Computed values

DFT (r2SCAN) run on Hf2IrAl3 in P63/mmc finished: magnitude of the Ir quadrupole coupling constant = 144 MHz, highest NQR transition frequency for Ir = 72.2 MHz
DFT (r2SCAN) run on BaCa2Ga2 in C2/m finished: electric field gradient (EFG) V_zz at barium nuclei = -11.7 ×10²¹ V/m², EFG asymmetry parameter η at the Ba site = 0.58, magnitude of the Ba quadrupole coupling constant = 66.6 MHz, highest NQR transition frequency for Ba = 35.1 MHz, electric field gradient (EFG) V_zz at calcium nuclei = 2.24 ×10²¹ V/m², EFG asymmetry parameter η at the Ca site = 0.55
HSE06 with spin–orbit coupling run on O6Rh2W in P42/mnm finished: intrinsic carrier conc. (T = 600 K) = 1.9e+15 cm⁻³
r2SCAN with spin–orbit coupling run on CaFeSi3 in I4mm finished: Fe orbital magnetic moment (spin quantization axis along [1 −1 0]) = 0.045 μB, Fe orbital magnetic moment (spin quantization axis along [110]) = 0.033 μB
r2SCAN with spin–orbit coupling run on α-manganese monotelluride in P63/mmc finished: Mn orbital magnetic moment (spin quantization axis along c) = 0.029 μB, m_orb(Mn) for M ∥ a = 0.030 μB
DFT (r2SCAN) run on CuIrLa2 in P4/mmm finished: electric field gradient (EFG) V_zz at iridium nuclei = -2.20 ×10²¹ V/m², EFG asymmetry parameter η at the Ir site = 0.00
DFT (r2SCAN) run on AgIr2Mg8 in C2/m finished: electric field gradient (EFG) V_zz at iridium nuclei = -4.87 ×10²¹ V/m², EFG asymmetry parameter η at the Ir site = 0.11, magnitude of the Ir quadrupole coupling constant = 96.1 MHz, highest NQR transition frequency for Ir = 48.1 MHz
DFT (r2SCAN) run on GeIr4MgZn2 in P4/mmm finished: electric field gradient (EFG) V_zz at iridium nuclei = -4.47 ×10²¹ V/m², EFG asymmetry parameter η at the Ir site = 0.86
r2SCAN+rVV10 run on hexagonal MoN(10-10) with a cubic Cr(100) overlayer (remark: the work of separation and contact potential missed their lab checks) finished: Φ(Cr) − Φ(MoN) = -1.01 eV
DFT (r2SCAN) run on Bi2OsPtZr2 in I-42d, 189Os Mössbauer spectrum finished: Os isomer shift relative to a ¹⁸⁹Ir source = 0.15 mm/s, Os quadrupole coupling constant = 0.67 mm/s, electric field gradient (EFG) V_zz at osmium nuclei = 0.95 ×10²¹ V/m², EFG asymmetry parameter η at the Os site = 0.00
r2SCAN with spin–orbit coupling run on zinc monoxide in P3m1 (remark: The undoped crystal's own electrons and holes change the coefficient by 10 μV/K or more up to 10¹⁸ per cm³ at 900 K, and the second set's often at heavier doping and lower temperature too. Those values hang on the gap, and on giving electrons and holes the same relaxation time. r2SCAN usually makes a gap too narrow. HSE06 gives these bands a gap of 2.44 eV) finished: intrinsic carrier conc. (T = 600 K) = 7.3e+14 cm⁻³
r2SCAN+U run on Br5Ce4Ir in C2/m finished: electric field gradient (EFG) V_zz at iridium nuclei = 45.6 ×10²¹ V/m², EFG asymmetry parameter η at the Ir site = 0.20, magnitude of the Ir quadrupole coupling constant = 900 MHz, highest NQR transition frequency for Ir = 453 MHz
DFT (r2SCAN) run on Gd0.375Sc0.625AlO3 in Pnma, random alloy finished: total spin moment per atom = 0.00 Bohr magnetons per atom
DFT (r2SCAN) run on CuSe2 on top of 3C-SiC(110) finished: γ_int = 1.50 J/m²
DFT (r2SCAN) run on Ir3Ge7-type trimolybdenum heptaantimonide finished: lowest bulk plasmon energy = 18.17 eV
DFT (r2SCAN) run on FeGe2Sc6 in P-62m finished: Curie point temperature = 380 K, T_MF = 466 K, asymptotic Curie temperature = 466 K, spin wave (SW) bandwidth W_SW = 153 meV